Computed values

formula	symmetry	case	experiment	theory	remark	result
CaMg2As2	P-3m1	-	-	PBEsol	-	computed band gap 1.1 eV
CrOBr	-	freestanding sheet, on the lattice of CrOCl	-	PBEsol	-	lowest optical phonon at the zone centre (negative if imaginary) 53.51 cm⁻¹
MgS	P6_3mc	-	-	PBE+D3(BJ)	-	electron effective mass 0.26 m_e
ordered Ge0.5Si2.5N4	Pm	-3% biaxial strain in the (010) plane	-	rev-vdW-DF2	-	hole mass (harmonic mean over directions) 0.976 m_e
ordered Zr0.25Ti0.75O2	P1	-	-	AM05	-	computed band gap 2.6 eV
PbCdSe2	P4/mmm	-	-	PET-OMAD-S (machine-learned potential)	-	bulk modulus 56 GPa
rutile GeO2	P42/mnm	at 5 GPa	GeO2 (rutile, P42/mnm) at ambient pressure: highest zone-centre phonon = 870 cm⁻¹ (B2g Raman)	PBEsol	without LO-TO splitting	highest zone-center phonon 844 cm-1
MoS2	-	freestanding sheet	-	HSE06	-	electron affinity 4.0 eV
CuCoS2	P-6m2	-	-	LDA	-	magnetic moment 0.4 μB/atom
Pb2TiNbO6	P4/mmm	-4.5% uniaxial strain along [110]	-	PW91	-	volume 13 Å³/atom
Ga2AlAs3	Imm2	+1.5% biaxial strain in the (001) plane	-	GFN1-xTB (tight binding)	-	energy relative to the unstrained cell 2.544 meV/atom; mean in-plane stress, positive in tension 1.118 GPa
MnZnSe2	C2/m	-2% biaxial strain in the (001) plane	-	PBEsol	-	volume 18 Å³/atom
RuRh2Al3	Cmmm	-	-	PBE	-	computed band gap 0.0 eV
Mg2CdZn3O6	Cm	-0.75% uniaxial strain along [001]	-	HSE06@PBE	-	computed smallest direct gap 2.816 eV
spinel CdIn2O4	-	+2.4% biaxial strain in the (001) plane, other dimensions held	-	PBE	doubtful	hole mass (harmonic mean over directions) 1.857 m_e
Ga3Al3As5Sb	P3m1	-1.5% biaxial strain in the (10-10) plane	-	PBE	-	volume 24 Å³/atom